Calculated properties

| formula | symmetry | system | method | remark | κ_lat at 300 K with the defects modeled as pure mass disorder [W/m·K] |
|---|---|---|---|---|---|
| 4H-SiC | P63mc | Er on C's site, 4H polytype, quasi-cubic (k) C site, charge +2, 1 unpaired electron, Er relaxed off the site, no free-carrier scattering, 1e20 defects/cm³, averaged over directions | PBEsol (partly with r2SCAN force constants) + T-matrix and Boltzmann transport | the same calculation in r2SCAN missed its lab check on dopants that give free carriers; leaves out scattering by the defect's spin or reorientation; from a small supercell, whose images affect the defect strongly | 130 |